Calculated properties

amorphous Si3N4 with 4.3 NH2 and 4.3 NH per nm², Mo(CO)6 adsorbed on a full inhibitor layer of pivalic acid (bound by tBuCOOH + NH2* → C5H9O2* + NH3; 3.4 per nm²), 1.16 nm² cell, gas at 10 Pa by transition-state theory on optB88-vdW//r²SCAN+rVV10 (remark: not checked against measurements; one patch of a glass that a learned potential made; the slab has a lower form; with estimated vibrations) -> lg θeq for molecular adsorption at 250 °C, with no reactions considered -8.6
Al(CH3)* + H* → Al* + CH4* on the Ni(111) surface by r²SCAN+rVV10//rev-vdW-DF2 (remark: the same calculation in rev-vdW-DF2 missed its lab check) -> reaction barrier referenced to the separately adsorbed reactants 2.00 eV
addition reaction WO2Cl2 + BH3 → WH(O)(BH2O)Cl2 in the gas phase by r²SCAN-D4//ωB97X-D3(BJ) (remark: not checked against measurements) -> enthalpy of reaction at 298 K -97.0 kJ/mol
gas-phase reaction AlH2(iBu) → AlH + isobutane by r²SCAN-D4//PBE0-D3(BJ) (remark: not checked against measurements) -> single-step enthalpy barrier at 298 K 275.5 kJ/mol
the aqueous conversion of [Ni(C6H6O7)(H2O)3] (octahedral, triplet, ligand bound by 1 alcohol OH and 2 carboxyl O, protonated at carboxyl O and coordinated alcohol O) to [Ni(C6H6O7)(H2O)5] (octahedral, triplet, ligand bound by 1 carboxyl O, protonated at alcohol O and carboxyl O), balanced by liquid water; ligand, in any protonation state: citrate by ωB97M-V/SMD//B3LYP-D4 with 12 explicit outer waters and a learned potential's vibrations (remark: not checked against measurements; unsure by about 10 kJ/mol) -> Gibbs energy change under standard-state conditions at 25 °C 22.0 kJ/mol
CH3NH2 adsorbed on Al-terminated RuAl(100) by detailed balance with unit sticking on r²SCAN+rVV10//rev-vdW-DF2 (remark: the same calculation in rev-vdW-DF2 missed its lab check on binding energies; the program warned about an electronic state) -> log10 k_des(200 °C) in s⁻¹ 4.7, log10 k_des(300 °C) in s⁻¹ 6.7, log10 k_des(400 °C) in s⁻¹ 8.1
chlorine interstitial in low-density a-InGaZnO4 with a density of 4.75 g cm⁻³, mean over sites, Fermi level at the conduction band minimum, against ½Cl2 by HSE06 (relaxed in HSE06) (remark: a learned potential made the glass; not checked against measurements) -> E_form, charge state -1 -1.90 eV
ferroelectric t-BaTiO3(001) (P4mm) between (001)-oriented platinum plates with no voltage across them, 17 cation layers, TiO2-terminated, -2% biaxial strain, fcc Pt strained to match the film, abrupt interfaces, single domain by LDA on r²SCAN+rVV10 geometries (remark: the same calculation in r2SCAN+rVV10 missed its lab check; sensitive to the k-mesh; carriers spilled into the film in r2SCAN+rVV10, so barriers and fields reflect a pinned band edge, not the interface; includes any change in the interface's bonding) -> ΔΦB for electrons (P away from electrode − P toward electrode) 0.64 eV
the reaction CH3CH* → CH3C* + H* on Si-terminated C49-TiSi2(021) (axes a < c < b) by harmonic transition-state theory on RPBE//rev-vdW-DF2 -> log10 of the forward rate constant in s⁻¹ at 200 °C 5.8, log10 of the forward rate constant in s⁻¹ at 300 °C 7.0, log10 of the forward rate constant in s⁻¹ at 400 °C 7.9, log10 of the reverse rate coefficient in s⁻¹ per surface site at 300 °C, for unit coverages of the reacting species 3.9
elemental silicon, Ga_Si-Zn_Si pair, charge 0, spin 1/2, about Cs symmetry, nucleus: Si with 4 Si at 2.35 to 2.36 Å, 2.35 Å from the atom with the most spin, mean of 2 alike by r²SCAN on HSE06 geometries (remark: probably depends on the cell's size) -> N↑ − N↓ in the atom's Voronoi cell 0.024 electrons
OH/H-terminated AlN(10-10), with one OH per surface Al and one H per surface N, reaction O-H* + MoO2Cl2 → O-MoO2Cl* + HCl (first ligand exchange), 0.93 nm² supercell by transition-state theory on RPBE//r²SCAN+rVV10 (remark: r2SCAN+rVV10 missed its lab check on barriers; the products lie above the transition state) -> log10 of the reaction rate per free site in s⁻¹ from the gas at 1 Torr and 300 °C -6.5, log10 of the reaction rate per free site in s⁻¹ from the gas at 1 Torr and 400 °C -5.5
(Sc, Ta)-codoped t-Hf0.5Zr0.5O2 (P42/nmc) with dopants on 3.12% and 3.12% of cation sites, respectively, zero stress, one Hf15Zr15ScTaO64 special quasirandom structure (SQS) by r²SCAN+rVV10 -> CN_eff(Sc) 6.5, d_mean(Sc), bond length 2.165 angstrom, CN_eff(Hf) 6.6, d_mean(Hf), bond length 2.140 angstrom, CN_eff(Zr) 6.7, d_mean(Zr), bond length 2.152 angstrom